We ran DFT-PBEsol on rhombohedral ordered Na$_{0.5}$Li$_{0.5}$Ta$_{0.5}$Nb$_{0.5}$O$_3$ [R3] (+1.5% biaxial strain in (0001), no Poisson relaxation) and found that its mean electron mass is 0.99 electron masses.
We ran SevenNet-0 (machine-learned potential) on tetragonal HfSnSi$_2$O$_8$ [I$\bar{4}$m2] (strained +4.5% in shear between [100] and [001]) and found that its energy relative to the unstrained cell is 5.789 meV/atom and its shear stress is 3.670 GPa.
When orthorhombic ordered AlP$_{0.8}$As$_{0.2}$ [Imm2] (-3% [100] uniaxial strain, lateral dimensions fixed) is calculated with DFT-PBEsol (remark: doubtful), the mean electronic relative permittivity is 8.547 and the long-wavelength refractive index (mean over directions) is 2.924.
We ran GFN1-xTB (tight binding) on monoclinic ordered Sn$_{0.3125}$Ge$_{0.6875}$ [Pm] ((001)-plane biaxial strain: +0.8%) and found that its energy relative to the unstrained cell is 1.068 meV/atom and its mean in-plane stress, positive in tension is 0.753 GPa.